Computed values

Q: What does TASK on r²SCAN geometries give for heavily phosphorus-doped 3C-SiC (F-43m) with 1.56% silicon-site substitution (7.6×10²⁰ cm⁻³) (periodic array of neutral dopants, at the undoped r2SCAN lattice, no spin-orbit coupling) (remark: the same calculation in HSE06 missed its lab check)?
A: The calculated change in E$_{g}$ on adding as many electrons to the undoped host in jellium is -0.023 eV, the optical effective mass of the undoped host with the same number of electrons added in a jellium background is 0.321 m_0 and the intraband plasma frequency of the pure host at equal electron doping with a homogeneous neutralizing background is 1.80 eV.

Task: estimate the LAK on r²SCAN geometries result for 3C-SiC (F-43m) with Bi on 3.7% of the Si sites (1.8×10²¹ cm⁻³) (periodic array of neutral dopants, at the undoped r2SCAN lattice, no spin-orbit coupling) (remark: the same calculation in HSE06 missed its lab check).
Answer: calculated change in E$_{g}$ on adding as many electrons to the undoped host in jellium -0.060 eV, optical effective mass of the undoped host with the same number of electrons added in a jellium background 0.385 m_0 and intraband plasma frequency of the pure host at equal electron doping with a homogeneous neutralizing background 2.53 eV

Q: What does LAK on r²SCAN geometries give for c-Si (Fd-3m) at a substitutional Bi doping level of 9.2×10²⁰ cm⁻³ (atomic fraction 1.85%) (periodic array of neutral dopants, at the undoped r2SCAN lattice, no spin-orbit coupling) (remark: the same calculation in HSE06 missed its lab check)?
A: The calculated change in E$_{g}$ on adding as many electrons to the undoped host in jellium is -0.005 eV, the optical effective mass of the undoped host with the same number of electrons added in a jellium background is 0.379 m_0 and the intraband plasma frequency of the pure host at equal electron doping with a homogeneous neutralizing background is 1.83 eV.

Q: What does LAK on r²SCAN geometries give for Ia-3 In$_{2}$O$_{3}$ with 9.5×10²⁰ H atoms/cm³ occupying 2.08% of the O positions (periodic array of neutral dopants, at the undoped r2SCAN lattice, no spin-orbit coupling) (remark: the same calculation in HSE06 missed its lab check)?
A: The calculated change in E$_{g}$ on adding as many electrons to the undoped host in jellium is -0.006 eV, the absorption-edge upshift ΔE (undoped host + jellium, same electron concentration n) is 1.180 eV, the optical effective mass of the undoped host with the same number of electrons added in a jellium background is 0.392 m_0 and the intraband plasma frequency of the pure host at equal electron doping with a homogeneous neutralizing background is 1.83 eV.

Q: What does LAK on r²SCAN geometries give for the P63mc phase of GaN incorporating 2.7×10²¹ Zn atoms per cm³ in place of 6.25% of its Ga atoms (periodic array of neutral dopants, at the undoped r2SCAN lattice, no spin-orbit coupling) (remark: the same calculation in HSE06 missed its lab check)?
A: The calculated E$_{g}$(charged) − E$_{g}$(neutral) for the undoped host with as many holes in jellium is 0.060 eV, the optical gap widening in a charged cell of the undoped host with as many holes and a uniform negative background is 0.537 eV, the optical effective mass of the undoped host with the same number of holes in a jellium background is 1.47 m_0 and the unscreened intraband plasma energy ħω_p of the undoped host cell charged with an equal number of holes in jellium is 1.61 eV.

Q: What does HSE06 on r²SCAN geometries give for Al-doped SiGe (F-43m, 7.3×10²⁰ cm⁻³, 3.12% of Si sites substituted) (ordered alloy, periodic array of neutral dopants, at the undoped r2SCAN lattice, no spin-orbit coupling) (remark: this method missed its lab check)?
A: The calculated E$_{g}$(charged) − E$_{g}$(neutral) for the undoped host with as many holes in jellium is -0.006 eV, the optical effective mass of the undoped host with the same number of holes in a jellium background is 0.321 m_0 and the unscreened intraband plasma energy ħω_p of the undoped host cell charged with an equal number of holes in jellium is 1.77 eV.

Task: estimate the LAK on r²SCAN geometries result for the P63mc phase of GaN incorporating 2.7×10²¹ Mg atoms per cm³ in place of 6.25% of its Ga atoms (periodic array of neutral dopants, at the undoped r2SCAN lattice, no spin-orbit coupling) (remark: the same calculation in HSE06 missed its lab check).
Answer: calculated E$_{g}$(charged) − E$_{g}$(neutral) for the undoped host with as many holes in jellium 0.060 eV, optical gap widening in a charged cell of the undoped host with as many holes and a uniform negative background 0.537 eV, optical effective mass of the undoped host with the same number of holes in a jellium background 1.47 m_0 and unscreened intraband plasma energy ħω_p of the undoped host cell charged with an equal number of holes in jellium 1.61 eV

Task: estimate the DFT-r2SCAN result for Si-substituted R3m InGaZnO$_{4}$ (In-site fraction 4%, dopant density 4.9×10²⁰ cm⁻³) (crystal with Ga and Zn in separate layers, periodic array of neutral dopants, at the undoped r2SCAN lattice, no spin-orbit coupling) (remark: the same calculation in HSE06 missed its lab check).
Answer: calculated change in E$_{g}$ on adding as many electrons to the undoped host in jellium -0.001 eV, absorption-edge upshift ΔE (undoped host + jellium, same electron concentration n) 0.795 eV, optical effective mass of the undoped host with the same number of electrons added in a jellium background 0.354 m_0 and intraband plasma frequency of the pure host at equal electron doping with a homogeneous neutralizing background 1.38 eV

Task: estimate the HSE06 on r²SCAN+rVV10 geometries result for hexagonal WS$_{2}$ (2H, P63/mmc) with 12.5% Ta occupancy of the W site (2.3×10²¹ Ta atoms/cm³) (bulk layered crystal, periodic array of neutral dopants, at the undoped r2SCAN+rVV10 lattice, no spin-orbit coupling) (remark: this method missed its lab check).
Answer: calculated E$_{g}$(charged) − E$_{g}$(neutral) for the undoped host with as many holes in jellium -0.065 eV, optical effective mass of the undoped host with the same number of holes in a jellium background 0.759 m_0 and unscreened intraband plasma energy ħω_p of the undoped host cell charged with an equal number of holes in jellium 2.04 eV

Task: estimate the TASK on r²SCAN geometries result for Sn-substituted R3m InGaZnO$_{4}$ (Ga-site fraction 4%, dopant density 4.9×10²⁰ cm⁻³) (crystal with Ga and Zn in separate layers, periodic array of neutral dopants, at the undoped r2SCAN lattice, no spin-orbit coupling) (remark: the same calculation in HSE06 missed its lab check).
Answer: calculated change in E$_{g}$ on adding as many electrons to the undoped host in jellium -0.011 eV, absorption-edge upshift ΔE (undoped host + jellium, same electron concentration n) 0.714 eV, optical effective mass of the undoped host with the same number of electrons added in a jellium background 0.367 m_0 and intraband plasma frequency of the pure host at equal electron doping with a homogeneous neutralizing background 1.36 eV

Task: estimate the TASK on r²SCAN geometries result for F-43m GaAs with [Si_As] = 1.4×10²¹ cm⁻³ (6.25% of As sites) (periodic array of neutral dopants, at the undoped r2SCAN lattice, no spin-orbit coupling) (remark: the same calculation in HSE06 missed its lab check).
Answer: calculated E$_{g}$(charged) − E$_{g}$(neutral) for the undoped host with as many holes in jellium 0.013 eV, optical gap widening in a charged cell of the undoped host with as many holes and a uniform negative background 0.648 eV, optical effective mass of the undoped host with the same number of holes in a jellium background 0.429 m_0 and unscreened intraband plasma energy ħω_p of the undoped host cell charged with an equal number of holes in jellium 2.10 eV

Task: estimate the HSE06 on r²SCAN geometries result for 3C-SiC (F-43m) containing 1.8×10²¹ cm⁻³ of substitutional Bi_C (3.7% of the C sublattice) (periodic array of neutral dopants, at the undoped r2SCAN lattice, no spin-orbit coupling) (remark: this method missed its lab check).
Answer: calculated change in E$_{g}$ on adding as many electrons to the undoped host in jellium -0.076 eV, optical effective mass of the undoped host with the same number of electrons added in a jellium background 0.363 m_0 and intraband plasma frequency of the pure host at equal electron doping with a homogeneous neutralizing background 2.61 eV

Q: What does LAK on r²SCAN+rVV10 geometries give for 2H-MoS2 (P63/mmc) with As on 2.08% of the S sites (7.7×10²⁰ cm⁻³) (bulk layered crystal, periodic array of neutral dopants, at the undoped r2SCAN+rVV10 lattice, no spin-orbit coupling) (remark: the same calculation in HSE06 missed its lab check)?
A: The calculated E$_{g}$(charged) − E$_{g}$(neutral) for the undoped host with as many holes in jellium is 0.005 eV, the optical effective mass of the undoped host with the same number of holes in a jellium background is 0.855 m_0 and the unscreened intraband plasma energy ħω_p of the undoped host cell charged with an equal number of holes in jellium is 1.11 eV.

Task: estimate the r²SCAN on r²SCAN+rVV10 geometries result for 2H-MoSe2 (P63/mmc) with P on 1.56% of the Se sites (5.0×10²⁰ cm⁻³) (bulk layered crystal, periodic array of neutral dopants, at the undoped r2SCAN+rVV10 lattice, no spin-orbit coupling) (remark: the same calculation in HSE06 missed its lab check).
Answer: calculated E$_{g}$(charged) − E$_{g}$(neutral) for the undoped host with as many holes in jellium 0.007 eV

Task: estimate the LAK on r²SCAN geometries result for 3C-SiC (F-43m) containing 1.5×10²¹ cm⁻³ of substitutional Ga_Si (3.12% of the Si sublattice) (periodic array of neutral dopants, at the undoped r2SCAN lattice, no spin-orbit coupling) (remark: the same calculation in HSE06 missed its lab check).
Answer: calculated E$_{g}$(charged) − E$_{g}$(neutral) for the undoped host with as many holes in jellium 0.041 eV, optical effective mass of the undoped host with the same number of holes in a jellium background 0.713 m_0 and unscreened intraband plasma energy ħω_p of the undoped host cell charged with an equal number of holes in jellium 1.71 eV

Q: What does LAK on r²SCAN geometries give for Hf-substituted R3m InGaZnO$_{4}$ (Zn-site fraction 6.25%, dopant density 7.7×10²⁰ cm⁻³) (crystal with Ga and Zn in separate layers, periodic array of neutral dopants, at the undoped r2SCAN lattice, no spin-orbit coupling) (remark: the same calculation in HSE06 missed its lab check)?
A: The calculated change in E$_{g}$ on adding as many electrons to the undoped host in jellium is 0.020 eV, the absorption-edge upshift ΔE (undoped host + jellium, same electron concentration n) is 1.433 eV, the optical effective mass of the undoped host with the same number of electrons added in a jellium background is 0.496 m_0 and the intraband plasma frequency of the pure host at equal electron doping with a homogeneous neutralizing background is 2.06 eV.